Simulation summary

unmodified nickel (111), ordered monolayer of the amine C18H39N (R-NH2 → RNH2*, R = octadecyl), 5.5 molecules per nm², 2 per cell / BEEF-vdW on rev-vdW-DF2 geometries (remark: not checked against measurements; uncertain by about 0.2 μB) / FM slab spin moment difference, coated minus uncoated: -0.2 μB per molecule